Calculated properties

Within SevenNet-l3i5 (machine-learned potential), Ca₂MgAuN (P4/mmm) (cell parameters taken from Ca₂MgZnN) is found to have a Voigt–Reuss–Hill shear modulus of 31.55 GPa, an E_Hill of 80.14 GPa, an elastic stiffness coefficient c11 of 105.0 GPa, an elastic stiffness coefficient c12 of 25.15 GPa, an elastic stiffness coefficient c13 of 34.63 GPa and an elastic stiffness coefficient c33 of 128.6 GPa.
Within PET-OMAD-S (machine-learned potential), CsNaInBi (R3m) is found to have a Voigt–Reuss–Hill shear modulus of 6.38 GPa, an E_Hill of 16.51 GPa, an elastic stiffness coefficient c11 of 25.99 GPa, an elastic stiffness coefficient c12 of 14.91 GPa, an elastic stiffness coefficient c13 of 5.97 GPa and an elastic stiffness coefficient c33 of 19.50 GPa.
Within PET-OMat-S (machine-learned potential), CrAg₃Te₄ (Ima2) is found to have a Voigt–Reuss–Hill shear modulus of 6.91 GPa, an E_Hill of 18.38 GPa, a frequency of the highest optical mode at Γ in the computed cell of 244.5 cm-1, an energy difference ΔE with respect to the P4̄3m ordered configuration of 52.73 meV/atom, a VRH Poisson's ratio of 0.331 and a polycrystalline longitudinal sound velocity of 2.049 km/s.
Within PET-OMAD-S (machine-learned potential), Ga₇As₃Bi₄ (R3m) is found to have a Voigt–Reuss–Hill shear modulus of 21.22 GPa, an E_Hill of 55.33 GPa, an elastic stiffness coefficient c11 of 76.66 GPa, an elastic stiffness coefficient c12 of 31.94 GPa, an elastic stiffness coefficient c13 of 29.26 GPa and an elastic stiffness coefficient c33 of 89.29 GPa.
Within PET-OMat-S (machine-learned potential), TiNi₆Pb (P4/mmm) is found to have a Voigt–Reuss–Hill shear modulus of 69.05 GPa, an E_Hill of 181.4 GPa, an elastic stiffness coefficient c11 of 236.2 GPa, an elastic stiffness coefficient c12 of 125.8 GPa, an elastic stiffness coefficient c13 of 129.5 GPa and an elastic stiffness coefficient c33 of 220.6 GPa.
rock-salt SnSe (Fm-3m) was studied in rev-vdW-DF2, where its Voigt–Reuss–Hill shear modulus equals 30.46 GPa, its E_Hill equals 76.26 GPa, its energy per atom referenced to the Pnma structure equals -2.37 meV/atom, its VRH Poisson's ratio equals 0.252, its polycrystalline longitudinal sound velocity equals 3.913 km/s and its aggregate shear-wave velocity V_S equals 2.253 km/s. Experiment gives SnSe (Pnma) a longitudinal speed of sound of 2730 m/s (ultrasonic pulse echo) and a transverse speed of sound of 1250 m/s (ultrasonic pulse echo). Experiment gives SnSe (α, Pnma) a shear modulus of 16 GPa, a Young's modulus of 39 GPa and a Poisson's ratio of 0.22.
Within SevenNet-l3i5 (machine-learned potential), Hf₄Zn₂Ga₅ (P2/m) is found to have a Voigt–Reuss–Hill shear modulus of 29.16 GPa, an E_Hill of 80.17 GPa, a VRH Poisson's ratio of 0.375, a polycrystalline longitudinal sound velocity of 3.785 km/s, an aggregate shear-wave velocity V_S of 1.695 km/s and an elastic-constant Debye temperature T_D of 218.2 K.
Within MACE-MPA-0 (machine-learned potential), PuIn2 (Fd-3m) is found to have a Voigt–Reuss–Hill shear modulus of 32.06 GPa, an E_Hill of 80.16 GPa, an elastic stiffness coefficient c11 of 99.66 GPa, an elastic stiffness coefficient c12 of 30.42 GPa, an elastic stiffness coefficient c44 of 30.45 GPa and a VRH Poisson's ratio of 0.250.